Calculated properties

r2SCAN run on Ti₄CuN₂S (P6̄m2) finished: cell volume per atom = 12.2 A^3/atom
r2SCAN+rVV10 run on alpha-PbO2-type CaCl₂ finished: elastic constant C44 = 10.5 GPa, elastic constant C55 = 13.5 GPa, elastic constant C66 = 19.3 GPa
r2SCAN+U run on CrMnLaSr₃O₈ (Amm2) finished: hole effective mass along a = 1.9 m_e, mh* along b = 2.2 m_e
r2SCAN run on BaTeSe₃ (P2₁/m) finished: r2SCAN band gap without spin-orbit coupling = 0.98 eV
r2SCAN+rVV10 run on C₁₂H₈CuN₁₀ (P2₁/c) finished: electron effective mass mn* (density of states) = 15 m_e, electron effective density of states (Nc) at room temperature = 1.5e+21 per cm³, CB1–CB2 separation within the CBM spin channel = 0.00 eV, separation between Ec↑ and Ec↓ = 1.06 eV, hole DOS effective mass = 13 m_e, valence-band effective DOS at room temperature = 1.2e+21 per cm³
r2SCAN run on intermetallic La₂PdPt₃Sn₄ (P4̄m2) finished: product of resistivity and electron mean free path along the least favourable axis = 33.6 ×10⁻¹⁶ Ω m²
r2SCAN run on Eu₄Na₅Si₄O₁₆F (I4̄) finished: cell volume per atom = 12.6 A^3/atom
r2SCAN run on intermetallic Au₄Zn₂AlSn (R3̄m) finished: interband ε2 at 0.5 eV = 147, interband ε2 at 0.75 eV = 78, interband ε2 at 1 eV = 35, interband ε2 at 1.25 eV = 20, interband ε2 at 1.5 eV = 16, interband ε2 at 2 eV = 13
r2SCAN run on intermetallic Sc₃Pd₂ (P4/mbm) finished: plasma energy ħω_p = 2.51 eV, vF,rms = 2.67 ×10⁵ m/s, ρ0λ product = 21.9 ×10⁻¹⁶ Ω m², smallest principal plasma frequency = 2.13 eV, highest plasma frequency ωp in any direction = 3.14 eV, best-axis ρλ = 14.5 ×10⁻¹⁶ Ω m²
r2SCAN+rVV10 run on Hg2SiF6 (P-1) finished: hole DOS effective mass = 3.0 m_e, valence-band effective DOS at room temperature = 1.3e+20 per cm³, energy separation between the two highest valence bands = 1.49 eV
r2SCAN + spin-orbit coupling run on intermetallic FeRh₄Zn₂In (P4/mmm) finished: magnetic anisotropy constant K = -0.66 MJ/m³, magnetic anisotropy energy (MAE) = -0.46 meV per magnetic atom, spin-only magnetisation = 0.48 T
HSE06 run on cesium lead magnesium bromide (Cs₂PbMgBr₆) (Fm3̄m) finished: calculated minimum direct energy gap = 4.22 eV, calculated band gap in the presence of spin-orbit coupling = 3.46 eV, calculated min. direct gap (incl. SOC) = 3.82 eV
r2SCAN+rVV10 run on Sn3SeS2 (Immm) finished: shortest Sn–S bond length = 2.88 Å, shortest Sn–Se bond length = 2.93 Å
r2SCAN+U run on Li2CuRhF8 (Cmmm) finished: electric field gradient Vzz at Li = 0.058 ×10²¹ V/m², (Vxx − Vyy)/Vzz at the Li site = 0.40, modulus of the lithium nuclear quadrupole coupling e²Qq/h = 0.056 MHz, highest pure quadrupole resonance frequency of lithium = 0.029 MHz, electric field gradient Vzz at Cu = 20.9 ×10²¹ V/m², (Vxx − Vyy)/Vzz at the Cu site = 0.24
GW (G0W0@HSE06) run on SrTi4O8 (P-1) finished: calculated minimum direct energy gap = 2.29 eV, calculated band gap in the presence of spin-orbit coupling = 2.20 eV, quasiparticle renormalization factor Z at the VBM = 0.73, CBM quasiparticle weight Z = 0.76
r2SCAN run on tantalum silicide (Ta₂Si) (Pnma) finished: G = 123 GPa, Young's modulus = 312 GPa, negative ratio of transverse to axial strain = 0.26, D_calc = 13.3 g/cm^3, bulk modulus = 220 GPa, AU = 0.48; vs lab value: Ta2Si (tetragonal, I4/mcm): density 13.54 g/cm³ (X-ray density)